HfSe2, 2D sheet by HSE03 => ionisation energy 6.00 eV
TiTa2W3 (P2/m, monoclinic), +1.2% biaxial strain in the (100) plane by r²SCAN => unit-cell edge length a 2.762 Å, b 4.574 Å, unit-cell parameter c 7.990 Å, mass per unit volume 15.81 g/cm3, mean distance to the closest neighbouring atom 2.758 Å, shortest W–X distance (X in the first shell) 2.750 Å
Li5Ta4O8 (F-43m, cubic) by PBE (remark: doubtful: the cells may differ in a second way, such as a distortion that only some of them made, so their differences needn't come from the stated change) => volume per atom 9.5 Å³/atom
MoVS4, 2D sheet, +1.6% uniaxial strain in its plane, at right angles to a shortest lattice vector, other dimensions held by PW91 => computed E_gap 0.00 eV
SrCaPt3O8 (R3m, rhombohedral), -1.6% uniaxial strain along [11-20] by PBE => average Poisson strain 0.561 %
Al2O3 (Pna21), +2% biaxial strain in the (001) plane by r²SCAN => m_e* 0.38 m_0
MoCoB (Pnma, orthorhombic) by PBE => maximum first-shell bond length around boron 2.423 Å
TiO2 (P3_121, trigonal), -0.75% uniaxial strain along [0001] by GFN1-xTB (tight binding) => strain energy per atom 0.130 meV atom⁻¹, σ (uniaxial, tension positive) -0.346 GPa
LiNiAl2 (Fm-3m, cubic), at 8 GPa by PBE => unit-cell edge length a 5.758 Å, mass per unit volume 4.162 g/cm3, mean distance to the closest neighbouring atom 2.493 Å, shortest Ni–X distance (X in the first shell) 2.493 Å, maximum first-shell bond length around nickel 2.493 Å, volume change -6.479 %
TiAl (R-3m, rhombohedral) by r²SCAN => volume per atom 16.6 Å³/atom
TlInClBr (P4mm, tetragonal) by PBE0 => computed lowest direct bandgap 3.089 eV
Ga3PAs2 (Imm2, orthorhombic) by GW (G₀W₀@PBEsol) => computed lowest direct bandgap 1.750 eV
MnIr3O4F6 (Fm-3m) by PBE+U => unit-cell edge length a 10.79 Å
AlVC2 (P3m1), -2% biaxial strain in the (0001) plane by LDA => density of electronic states g(E) within roughly 0.2 eV on either side of the Fermi level 0.253 states/eV per atom
TiSiO4 (Ima2, orthorhombic), at 3 GPa by HSE06 => computed lowest direct bandgap 5.838 eV
MgZnO2 (Pm), +2.25% shear strain between [001] and [010] by PBEsol (remark: without LO-TO splitting) => highest Γ-point phonon frequency 595 cm⁻¹